DFT results

| formula | case | method | remark | result |
|---|---|---|---|---|
| Rh(111) with one Rh atom 2.2 Å below the surface replaced by As | - | rev-vdW-DF2 | this method missed its lab check on pure metals | formation energy of substitutional As at the Rh site relative to AsH3(g) − 3/2 H2(g) and Rh(s) -0.97 eV; energy change on moving the impurity to this site from an equivalent site 4.3 Å below the surface -0.19 eV |
| Au on Zr's site in amorphous Zr61Ni39 | mean over sites | r2SCAN | not checked against measurements; a learned potential made the glass; only 2 sites gave a value | ΔE_sub, reference: bulk Au, bulk Zr -0.36 eV |
| single Ag-for-Si substitution in the terminating Ni/Si plane of NiSi(111) | unit cell with b < a < c | rev-vdW-DF2 | this method missed its lab check on pure metals | Ag_Si defect formation energy with chemical potentials from solid Ag and solid Si 0.79 eV; energy change on moving the impurity to this site from an equivalent site 4.9 Å below the surface -1.08 eV |
| Cu on Ti's site in amorphous TiN | mean over sites | r2SCAN | not checked against measurements; a learned potential made the glass | ΔE_sub, reference: bulk Cu, bulk Ti 3.19 eV |
| Mo(110) with one Mo atom 2.1 Å below the surface replaced by Sc | - | BEEF-vdW on rescaled rev-vdW-DF2 geometries | the same calculation in rev-vdW-DF2 missed its lab check on pure metals | Sc_Mo defect formation energy with chemical potentials from solid Sc and solid Mo -0.12 eV; energy change on moving the impurity to this site from an equivalent site 4.4 Å below the surface 0.08 eV |
| Ti(0001) with one Ti atom 4.5 Å below the surface replaced by B | - | rev-vdW-DF2 | this method missed its lab check on pure metals; magnetic, but relaxed without spin | formation energy of substitutional B at the Ti site relative to BH3(g) − 3/2 H2(g) and Ti(s) -0.74 eV |
| Si-terminated PtSi(011) slab with one N atom substituted for Si in its uppermost atomic plane | shortest axis b, longest axis c, nitrogen relaxes out of the lattice site | rev-vdW-DF2 | this method missed its lab check on pure metals | formation energy of substitutional N at the Si site relative to NH3(g) − 3/2 H2(g) and Si(s) 2.91 eV |
| P substituting for one Mo atom at a depth of 3.1 Å in Si-terminated tetragonal MoSi2(112) | - | BEEF-vdW on rescaled rev-vdW-DF2 geometries | the same calculation in rev-vdW-DF2 missed its lab check on pure metals; metastable, as a structure with a displaced host atom lies lower | formation energy of substitutional P at the Mo site relative to PH3(g) − 3/2 H2(g) and Mo(s) 3.71 eV; energy change on moving the impurity to this site from an equivalent site 5.0 Å below the surface -0.75 eV |